[LDA (VWN)] Ca2PtIn (space group P4/mmm): density of states within about 0.2 eV of the Fermi level = 0.521 states/eV per atom
[DFT-PBEsol] SnNi (space group Pmmn, No. 59): density of states within about 0.2 eV of the Fermi level = 0.414 states/eV per atom, mean Fermi velocity = 5.511 10⁵ m/s
[DFT (LDA)] W3HfTa (space group I4mm, No. 107), using the TaNbW3 cell parameters: density of states within about 0.2 eV of the Fermi level = 0.744 states/eV per atom
[DFT (LDA)] AlGa2PSb2 (space group P3m1, No. 156), +1.5% [1-100] uniaxial strain, lateral dimensions fixed: density of states within about 0.2 eV of the Fermi level = 0.051 states/eV per atom
[GAM] PtAg4Sn (space group C2/m) (remark: doubtful): density of states within about 0.2 eV of the Fermi level = 0.319 states/eV per atom
[DFT-r2SCAN] RhIr7 (space group Fm-3m): density of states within about 0.2 eV of the Fermi level = 0.933 states/eV per atom
[DFT-PBEsol] InPdRuAl (space group F-43m, No. 216): density of states within about 0.2 eV of the Fermi level = 0.423 states/eV per atom, mean Fermi velocity = 4.922 10⁵ m/s, shear modulus (Hill average) = 49.69 GPa, Young's modulus (Hill average) = 136.4 GPa, elastic constant C11 = 213.4 GPa, elastic constant C12 = 161.5 GPa
[DFT-r2SCAN] Ga2PdSc3 (space group P4/mmm, No. 123): density of states within about 0.2 eV of the Fermi level = 0.394 states/eV per atom, Drude plasma energy (mean over directions) = 3.654 eV, Drude plasma energy (in the basal plane) = 3.865 eV, Drude plasma energy (along c) = 3.189 eV, resistivity times mean free path, ρλ (mean over directions) = 19.27 10⁻¹⁶ Ω m², resistivity times mean free path, ρλ (in the basal plane) = 16.96 10⁻¹⁶ Ω m²